Cs2TeO3 in P3, Ga substituting for Te, 1 in 6
functional: PBEsol
substitution energy: 1.4 eV

SrPt2Cd4 in P42/mnm, palladium substituting for platinum (PdPt), site fraction 1/8
functional: PBEsol
substitution energy: 0.1 eV

Ca4Cu in Pm-3m, palladium substituting for copper (PdCu), site fraction 1/8
functional: HSE06
remark: doubtful: it includes the strain energy of another functional's geometry
substitution energy: -1.8 eV

Mg2SiO4 in P-3m1, niobium substituting for silicon (NbSi), site fraction 1/6
functional: mBEEF
remark: doubtful: it includes the strain energy of another functional's geometry
substitution energy: 3.1 eV

CdAs2 in I4122, Cu substituting for Cd, 1 in 8
functional: SG4
substitution energy: 0.9 eV

cubic perovskite CsSrF3, chlorine substituting for fluorine (ClF), site fraction 1/21
functional: r²SCAN
substitution energy: 2.0 eV

CsCl-type RhAl, rhenium substituting for aluminum (ReAl), site fraction 1/16
functional: SevenNet-0 (machine-learned potential)
substitution energy: 3.4 eV

Sr2HgP2 in Cmc21, tellurium substituting for phosphorus (TeP) (8-fold site), site fraction 1/12
functional: r²SCAN
remark: doubtful
substitution energy: -0.2 eV

InSnI3 in Cmcm, tellurium substituting for iodine (TeI) (site 2 of 2), site fraction 1/18
functional: vdW-DF3-opt1
remark: doubtful: it includes the strain energy of another functional's geometry
substitution energy: 1.7 eV

Zr8N3O2 in C2/m, tin substituting for zirconium (SnZr) (next to 2 N and 2 O), site fraction 1/16
functional: HSE06
substitution energy: 2.5 eV

LuCuIn in P31m, zirconium substituting for lutetium (ZrLu), site fraction 1/9
functional: HSE06
substitution energy: 0.6 eV

TiSn3SSe7 in Pm, arsenic substituting for selenium (AsSe) (site 3 of 7), site fraction 1/14
functional: N12
remark: doubtful: it includes the strain energy of another functional's geometry
substitution energy: 1.4 eV

ordered In3Se1.5S2.5 in R3m, aluminum substituting for indium (AlIn) (next to 4 S), site fraction 1/12
functional: r2SCAN+SOC
remark: doubtful: it includes the strain energy of another functional's geometry
substitution energy: -0.9 eV

L12 MnNi3, germanium substituting for nickel (GeNi), site fraction 1/24
functional: LDA
remark: doubtful: it includes the strain energy of another functional's geometry
substitution energy: -1.1 eV

Al4NP3 in Amm2, gallium substituting for aluminum (GaAl) (next to 4 P), site fraction 1/24
functional: HSE06
substitution energy: 0.4 eV

Fe5Al8 in I-43m, Ag substituting for Fe (13-fold site), 1 in 10
functional: r²SCAN
substitution energy: 1.0 eV

In6PAs2Sb3 in P1, gallium substituting for indium (GaIn) (site 5 of 6), site fraction 1/12
functional: r2SCAN+rVV10
substitution energy: -0.1 eV

ordered Mg0.25Cd0.75Te in Amm2, zinc substituting for cadmium (ZnCd) (site 1 of 2), site fraction 1/12
functional: r²SCAN
substitution energy: 0.1 eV

rhombohedral Al4C3 in R-3m, bromine substituting for carbon (BrC) (5-fold site), site fraction 1/27
functional: r2SCAN+D3(BJ)+SOC
remark: doubtful: it includes the strain energy of another functional's geometry
substitution energy: 5.9 eV

AlB2-type ScB2 in P6/mmm, P substituting for B, 1 in 16
functional: PET-OMat-S (machine-learned potential)
substitution energy: -0.3 eV

RuIr2Co in I-4m2, silver substituting for iridium (AgIr) (site 1 of 2), site fraction 1/16
functional: r²SCAN
remark: doubtful: it includes the strain energy of another functional's geometry
substitution energy: 0.5 eV

Cu2ZnSnS4 in I-4, As substituting for Zn, 1 in 4
functional: PBEsol+D3(BJ)
remark: doubtful: it includes the strain energy of another functional's geometry
substitution energy: 3.2 eV

1T-ZrTe2 in P-3m1, Sb substituting for Zr, 1 in 9
functional: PET-OMat-S (machine-learned potential)
remark: doubtful: it includes the strain energy of another functional's geometry
substitution energy: 2.8 eV

RbSO2H in C2/m, Se substituting for O (site 2 of 3), 1 in 16
functional: LDA
remark: doubtful: it includes the strain energy of another functional's geometry
substitution energy: 4.3 eV